Computed values

r²SCAN run on dangling-bond center Ga2Al≡As• near the interface between Al2O3 and an As-terminated GaAs(001) substrate, 1.0 Å into the GaAs from interface 2, the lower As-terminated (001) face of GaAs against Al2O3, total charge 0, reaction: As-H + H2O → As-OH + H2 (remark: one path at one site in one model; more than one step, with one saddle converged; not checked against measurements) finished: forward energy barrier = 2.67 eV, reverse energy barrier = 2.90 eV
rev-vdW-DF2//r2SCAN+rVV10 run on hydroxylated beta-Ga2O3 (010) surface with 5.8 terminal and 5.8 bridging OH groups per square nanometre, reaction O-H* + In(acac)3 → O-In(acac)2* + Hacac (first ligand exchange), 1.37 nm² surface cell (remark: r2SCAN+rVV10 missed its lab check on barriers; crowded by its periodic images; the saddle may be that of another motion) finished: activation energy with respect to the adsorbed reactant = 0.55 eV, E_TS − E(separated reactants) = -0.94 eV, reverse barrier (from the adsorbed state) = 0.79 eV
r2SCAN-D4/SMD//B3LYP-D4 with 12 explicit outer waters run on protolytic equilibrium [Mg(C2H6O7P2)(H2O)4] ⇌ [Mg(C2H5O7P2)(H2O)4]⁻ + H⁺ in aqueous medium, ligand, in any protonation state: 1-hydroxyethane-1,1-diphosphonate (remark: the same calculation in ωB97M-V/SMD missed its lab check; the method's mean absolute error on like measurements is 2.6 log units) finished: pK_a at 25 °C = 6.4
ωB97M-V/SMD//B3LYP-D4 run on the second transition state in the aqueous oxidation of the Si-Ge bond of SiF3-Ge(SiH3)3 (a cluster model of SiGe) by HO2⁻, 3 further explicit waters, etchant at 1 mol/L, multistep oxidation; at this point: Ge-O forms, Si-Ge breaks, O-O breaks and H transfer finished: Si(central)–Ge(leaving) Wiberg index = 0.54, net atomic charge of the silicon centre from intrinsic atomic orbitals = 1.84 e, IAO-derived partial atomic charge on the Ge being displaced = -0.33 e
r2SCAN with a full core hole run on amorphous In-Zn-O with In:Zn = 1:5, O atom (neighbours Zn at 1.89 Å (which has 4 O), Zn at 1.97 Å (4 O), Zn at 1.98 Å (4 O), Zn at 2.05 Å (4 O)), pristine, quenched model 5, 1 eV broadening, energies calibrated against the measured ZnO peak (remark: not checked against measurements; a learned potential made the glass) finished: oxygen K-edge photoabsorption cross section at peak 1 of 2 = 1.15 Mb, peak absorption cross section at the oxygen K edge (2nd peak out of 2) = 0.50 Mb
B3LYP-D4/C-PCM run on aqueous cleavage of the Si-Si bond of SiF3-SiH2CH3 (a cluster model of carbon-doped silicon) by HF, plus 3 explicit H2O, etchant conc. 1 M, proceeding associatively (remark: this method missed its lab check) finished: Gibbs free energy at 25 °C of the upper point relative to the lower point (points taken from the ωB97M-V barrier) = 139.4 kJ/mol
r2SCAN ΔSCF on r2SCAN+rVV10 geometries run on hydroxylated (0001) slab of wurtzite ZnO (bridging OH: 5.6 nm⁻²), C atom (in C3H9Si; bonded to 3 H and Si; one of 3 alike) of reacted SiHMe3 (split into C3H9Si (on O) and H (on Zn)), surface coverage 0.92 nm⁻² (remark: not checked against measurements; the slab has an unscreened polarization field; other products may be lower) finished: core-level C 1s binding-energy shift (relative to C bonded to 3 H and Si in gaseous SiHMe3) = -2.68 eV, initial-state part of the C 1s shift (relative to C bonded to 3 H and Si in gaseous SiHMe3) = -1.73 eV, final-state (screening) part of the C 1s shift (relative to C bonded to 3 H and Si in gaseous SiHMe3) = -0.95 eV
transition-state theory on RPBE with r2SCAN+rVV10's prefactor run on isolated Ge adatom on Rh(100) (remark: the same calculation in r2SCAN+rVV10 missed its lab check on barriers) finished: per-path rate constant for hopping in the lowest-barrier direction at 25 °C = 0.023 s⁻¹, per-path rate constant for hopping in the lowest-barrier direction at 100 °C = 17 s⁻¹, per-path rate constant for hopping in the lowest-barrier direction at 250 °C = 33000 s⁻¹, per-path rate constant for hopping in the lowest-barrier direction at 400 °C = 2.1e+06 s⁻¹